Simulation summary

vdW-DF3-opt1 run on RuBi2 (C2/m) finished: volume = 24.9 Å³/atom
DFT-PBEsol run on ScMn2Ga5 (I4/mmm), spins alternating (110) planes finished: density = 7.047 g/cm³, mean distance to the nearest neighbour = 2.572 Å